{"formula": "Rh_3 on TiN(111):F, with F in all sites of the next N layer", "case": "lowest-energy configuration found, surface reaction allowed", "xc": "r2SCAN+rVV10", "remark": "this method missed its lab check; it reacts with the surface, and a lower structure may well be missing; an idealized termination", "energy gain per atom on clustering of isolated adatoms (positive if clustering is favorable) [eV]": 0.99}
{"formula": "Mg_2 cluster on α-cristobalite SiO₂(101) (2.4 OSiMe3/nm², 2.4 OH/nm²)", "case": "lowest-energy isomer identified, without surface reaction", "xc": "GGA-PBEsol", "remark": "the same calculation in r2SCAN+rVV10 missed its lab check; an atom lies within the surface; includes the cost of raising sunken adatoms to the surface", "energy gain per atom on clustering of isolated adatoms (positive if clustering is favorable) [eV]": 0.06, "adatom detachment energy (one atom, final state an isolated adatom) [eV]": 0.12}
{"formula": "3-atom magnesium cluster adsorbed on the hydrogen-passivated 4H-SiC(0001) surface (one H per outermost Si)", "case": "lowest-energy isomer identified, without surface reaction", "xc": "GGA-PBEsol", "remark": "the same calculation in r2SCAN+rVV10 missed its lab check", "energy gain per atom on clustering of isolated adatoms (positive if clustering is favorable) [eV]": 0.28, "adatom detachment energy (one atom, final state an isolated adatom) [eV]": 0.61, "excess energy per atom relative to the bulk metal [eV]": 1.38, "mean adsorption energy per atom relative to free atoms (positive = exothermic) [eV]": 0.34}
{"formula": "Al(111)-supported Ir2 cluster", "case": "lowest-energy configuration found, surface reaction allowed", "xc": "GGA-PBEsol", "remark": "the same calculation in r2SCAN+rVV10 missed its lab check; it reacts with the surface, and a lower structure may well be missing", "energy gain per atom on clustering of isolated adatoms (positive if clustering is favorable) [eV]": 0.14, "excess energy per atom relative to the bulk metal [eV]": -1.18, "mean adsorption energy per atom relative to free atoms (positive = exothermic) [eV]": 9.55}
{"formula": "a 5-atom Nb cluster on bare α-Al2O3(0001)", "case": "lowest form found, unreacted with the surface", "xc": "GGA-PBEsol", "remark": "the same calculation in r2SCAN+rVV10 missed its lab check; the flat form isn't level", "energy gain per atom on clustering of isolated adatoms (positive if clustering is favorable) [eV]": 2.17, "adatom detachment energy (one atom, final state an isolated adatom) [eV]": 3.01, "excess energy per atom relative to the bulk metal [eV]": 2.04, "binding energy relative to separate adsorbed clusters of 3 and 2 atoms (positive if bound) [eV]": 3.65}
{"formula": "cluster of 2 In atoms on a single layer of 1T-HfS₂", "case": "lowest-energy isomer identified, without surface reaction", "xc": "r2SCAN+rVV10", "remark": "this method missed its lab check", "energy gain per atom on clustering of isolated adatoms (positive if clustering is favorable) [eV]": -0.09, "adatom detachment energy (one atom, final state an isolated adatom) [eV]": -0.18, "mean adsorption energy per atom relative to free atoms (positive = exothermic) [eV]": 2.17}
{"formula": "a 5-atom Au cluster on bare RuAl(110)", "case": "lowest form found, unreacted with the surface", "xc": "r2SCAN+rVV10", "remark": "this method missed its lab check; the program warned about an electronic state; the slab's magnetism may be an artefact", "energy gain per atom on clustering of isolated adatoms (positive if clustering is favorable) [eV]": 0.21, "excess energy per atom relative to the bulk metal [eV]": -0.07, "mean adsorption energy per atom relative to free atoms (positive = exothermic) [eV]": 3.88, "binding energy relative to separate adsorbed clusters of 3 and 2 atoms (positive if bound) [eV]": 0.58}
{"formula": "2-atom Rh nanocluster on the clean surface of hexagonal La₂O₃, (0001) orientation", "case": "lowest-energy isomer identified, without surface reaction", "xc": "HSE06+D3(BJ)//r2SCAN+rVV10", "remark": "the same calculation in r2SCAN+rVV10 missed its lab check", "energy gain per atom on clustering of isolated adatoms (positive if clustering is favorable) [eV]": 0.37, "adatom detachment energy (one atom, final state an isolated adatom) [eV]": 0.73, "mean adsorption energy per atom relative to free atoms (positive = exothermic) [eV]": 2.51}
{"formula": "Re2 on S-deficient monolayer MoS₂ (freestanding, one S vacancy per 16 top S sites)", "case": "lowest-energy isomer identified, without surface reaction", "xc": "HSE06+D3(BJ)//r2SCAN+rVV10", "remark": "the same calculation in r2SCAN+rVV10 missed its lab check; each separated part has a vacancy of its own; rests on an intact structure that is metastable against reacting with the surface; the flat form isn't level", "energy gain per atom on clustering of isolated adatoms (positive if clustering is favorable) [eV]": -0.63, "adatom detachment energy (one atom, final state an isolated adatom) [eV]": -1.26}
{"formula": "adsorbed tantalum cluster of 5 atoms on single-layer MoSe₂", "case": "lowest-energy isomer identified, without surface reaction", "xc": "r2SCAN+rVV10", "remark": "this method missed its lab check; a larger cell may hold a lower, longer shape; rests on an intact structure that is metastable against reacting with the surface", "energy gain per atom on clustering of isolated adatoms (positive if clustering is favorable) [eV]": 2.71, "adatom detachment energy (one atom, final state an isolated adatom) [eV]": 3.54, "excess energy per atom relative to the bulk metal [eV]": 3.09, "mean adsorption energy per atom relative to free atoms (positive = exothermic) [eV]": 5.21, "binding energy relative to separate adsorbed clusters of 3 and 2 atoms (positive if bound) [eV]": 5.33}
{"formula": "cluster of 2 Sn atoms on a single layer of 1T-SnS₂", "case": "lowest-energy isomer identified, without surface reaction", "xc": "r2SCAN+rVV10", "remark": "this method missed its lab check", "energy gain per atom on clustering of isolated adatoms (positive if clustering is favorable) [eV]": 0.08, "adatom detachment energy (one atom, final state an isolated adatom) [eV]": 0.15, "mean adsorption energy per atom relative to free atoms (positive = exothermic) [eV]": 2.40}
{"formula": "5-atom Ir cluster on the bare m-ZrO₂(-111) surface", "case": "lowest-energy isomer identified, without surface reaction", "xc": "r2SCAN+rVV10", "remark": "this method missed its lab check; rests on an intact structure that is metastable against reacting with the surface", "energy gain per atom on clustering of isolated adatoms (positive if clustering is favorable) [eV]": 1.98, "adatom detachment energy (one atom, final state an isolated adatom) [eV]": 2.62, "binding energy relative to separate adsorbed clusters of 3 and 2 atoms (positive if bound) [eV]": 2.88}